Computed values

With r²SCAN+U, we obtain for TlNiPdF5 (Imma, no. 74) a maximum sphere-projected spin moment of 1.74 μ_B, an average spin splitting in the highest 1 eV of occupied states of 0.003 eV, an average spin splitting in the lowest 1 eV of unoccupied states of 0.025 eV and a total energy of the lowest non-AM ordering minus that of the lowest AM ordering of 0.8 meV per magnetic atom.

Calculations on CaZr(AsO4)2 (I-4m2, no. 119) with r²SCAN yield a computed minimum vertical gap between the valence and conduction bands of 4.51 eV.